First-principles data

| formula | symmetry | functional | remark | result |
|---|---|---|---|---|
| barium copper arsenide BaCuAs | P-6m2, no. 187 | r2SCAN+rVV10 shifted to the HSE06 gap | - | refractive index n (λ → ∞) 3.37; high-frequency dielectric constant ε_∞ 11.3; refractive index at a wavelength of 589 nm 5.17; optical birefringence (λ → ∞) 0.496; refractive-index anisotropy at 589 nm 1.140; absorption threshold for vertical transitions at α = 1 μm⁻¹ 1.48 eV |
| (NH4)2Ni(H2P2O7)2·2H2O | P-1, no. 2 | r2SCAN+U+rVV10 | - | spontaneous magnetization 0.066 T |
| CdSbS2Br | C2/m | r²SCAN | - | C44 18.4 GPa; C55 18.5 GPa; C66 24.8 GPa; C15 2.7 GPa; C25 3.3 GPa; C35 -0.4 GPa |
| MgFeGa4O8 | Cm | r2SCAN+U | - | mean Bader atomic volume of magnesium 5.1 Å^3; mean Bader atomic volume of iron 8.8 Å^3; mean Bader atomic volume of gallium 7.6 Å^3; mean Bader atomic volume of oxygen 12.7 Å^3 |
| Ba2AuHfSe5 | Cmc21 | r2SCAN+rVV10 | - | mean Bader atomic volume of barium 26.3 Å^3; mean Bader atomic volume of gold 26.6 Å^3; mean Bader atomic volume of hafnium 13.7 Å^3; mean Bader atomic volume of selenium 31.7 Å^3 |
| rubidium barium protactinium sulfide Rb3Ba2PaS6 | C2/m, no. 12 | r2SCAN+rVV10 | - | effective hole mass along a direction 3° from the a axis 1.7 m_0; hole effective mass along the b axis 2.1 m_0; effective mass of holes at 3° to the ab-plane normal 14 m_0 |
| zirconium ruthenium boride Zr3Ru5B2 | P4/mbm, no. 127 | r²SCAN | - | density of states at the Fermi energy 0.52 per eV per atom |
| Ti5Si3N | P63/mcm | r²SCAN | - | real part of the dielectric function at 633 nm 3.5; imaginary part of the dielectric constant at a wavelength of 633 nm 21 |
| cesium gallium titanium iodide Cs2GaTiI6 | Immm, no. 71 | r2SCAN+U+rVV10 | - | net magnetic moment μ 0.00 μB/atom |
| NSe2 | P1, no. 1 | r2SCAN+rVV10 | - | hole effective mass along the b axis 0.37 m_0; effective hole mass along a direction 17° from the a axis 1.4 m_0; effective mass of holes at 17° to the ab-plane normal 3.8 m_0 |
| ScPd2In2 | P-3m1 | r²SCAN | metallic, and in good metals electrons carry most of the heat | κ_e (Wiedemann–Franz, 300 K) 75 W/mK; Pugh's ratio B/G 2.43; longitudinal sound velocity 4.52 km/s; transverse acoustic velocity 2.33 km/s; mean sound speed 2.61 km/s; Debye characteristic temperature 287 K; κ_min 0.70 W/mK |
| MgZn2S3 | Imm2 | r²SCAN | - | hole eff. mass (a direction) 0.77 m_0; hole mass parallel to the c-axis 1.1 m_0; hole effective mass along the b axis 1.3 m_0 |
| copper aluminum bromide Cu2AlBr6 | C2/m, no. 12 | r2SCAN+U+rVV10 | - | NN Cu–Br separation 2.31 Å; NN Al–Br separation 2.32 Å |
| PdF3 | R-3c | r²SCAN | - | Pd 4d projected DOS at the Fermi level (states/eV per Pd atom) 0.33; F 2p projected DOS at the Fermi level (states/eV per F atom) 0.081 |
| Sc4NS2 | Cmmm, no. 65 | r²SCAN | - | avg. Bader charge (Sc) 1.44 e; avg. Bader charge (N) -2.05 e; avg. Bader charge (S) -1.85 e |
| C16H8Br6IS12 | P-1, no. 2 | r2SCAN+rVV10 | - | plasma frequency 0.77 eV; RMS Fermi velocity 1.79 ×10⁵ m/s; interconnect figure of merit ρλ 157 ×10⁻¹⁶ Ω m²; lowest plasma frequency ω_p 0.05 eV; largest intraband plasma frequency 1.22 eV; ρ × λ (best axis) 66.2 ×10⁻¹⁶ Ω m² |
| Bi2AuPuO8 | P-1 | r²SCAN | - | valence-band effective DOS at 300 K 7.3e+19 cm^-3; energy separation to the next valence band of the same spin 0.45 eV; energy separation between the spin-up and spin-down valence-band maxima 0.04 eV |
| titanium nickel aluminum oxide Ti3NiAl2O | Fd-3m, no. 227 | r²SCAN | - | E_form -1.25 eV atom⁻¹ |
| Sc2MoIr5B2 | P4/mbm | r²SCAN | - | CIELAB lightness 78; CIELAB red-green coordinate a* -1; colour coordinate b* 1; C*_ab 1 |
| zirconium iron palladium arsenide Zr3Fe2Pd2As4 | Pm, no. 6 | r²SCAN | - | Zr 4d projected DOS at the Fermi level (states/eV per Zr atom) 0.28; Fe 3d projected DOS at the Fermi level (states/eV per Fe atom) 0.27; Pd 4d projected DOS at the Fermi level (states/eV per Pd atom) 0.087; As 4s projected DOS at the Fermi level (states/eV per As atom) 0.004; As 4p projected DOS at the Fermi level (states/eV per As atom) 0.065 |
| Cu2CoTi3S8 | R-3m | r²SCAN | - | net magnetic moment μ 0.07 μB/atom |
| Mg8NiPt2 intermetallic | Immm, no. 71 | r²SCAN | - | ρλ along the worst axis 25.1 ×10⁻¹⁶ Ω m² |
| CaSc4Sb5 | Immm | r2SCAN+rVV10 | - | ρλ along the worst axis 72.4 ×10⁻¹⁶ Ω m² |
| V2MoZn | P4/mmm | r²SCAN | - | logarithmic volume derivative of the magnetic moment 5.04; bulk modulus B 156 GPa |
| MnGeSe3 | P21/m | r2SCAN+rVV10 | - | avg. Bader charge (Mn) 1.15 e; avg. Bader charge (Ge) 0.79 e; avg. Bader charge (Se) -0.65 e |
| praseodymium platinum boride PrPt4B | P6/mmm, no. 191 | r²SCAN | - | density of states at the Fermi energy 0.28 per eV per atom |
| calcium tin selenide Ca2SnSe3 | P-3m1, no. 164 | r2SCAN+rVV10 | - | E_above_hull 48 meV per atom; cohesive energy (E_coh) 4.34 eV atom⁻¹; mass per unit volume 4.56 g/cm3; formation enthalpy with spin-orbit coupling -1.663 eV atom⁻¹ |
| silver cobalt fluoride AgCoF3 | R-3c, no. 167 | r2SCAN+U | - | mass per unit volume 5.92 g/cm3 |
| BaLa2Cr2TiO9 | Cmmm | r²SCAN | - | average spin moment m_s per Cr site including the moments it induces 2.93 μ_B |
| Cs2PbCd2S4 | C2/m | r2SCAN+rVV10 | - | E_above_hull 8 meV per atom; cohesive energy (E_coh) 3.20 eV atom⁻¹; mass per unit volume 5.16 g/cm3; formation enthalpy with spin-orbit coupling -0.988 eV atom⁻¹ |
| Pd2Ag3 | P4/mmm | r²SCAN | - | mass per unit volume 10.9 g/cm3 |
| RbNaFeBr4 | P21 | r2SCAN+U+rVV10 | - | E_form -1.42 eV atom⁻¹ |